Calculated properties

With GW (G₀W₀@PBE), we obtain for SrAl2HfO6 in No. 44 a theoretical band gap of 6.0 eV.